With AM05, we obtain for NaLi2Ca6N3Te3 (C2/m, no. 12) (remark: doubtful: it includes the strain energy of another functional's geometry) a ΔH_mix relative to LiCa2NTe (P4/mmm) and NaCa2NTe (P4/mmm) of 0.544 meV per atom.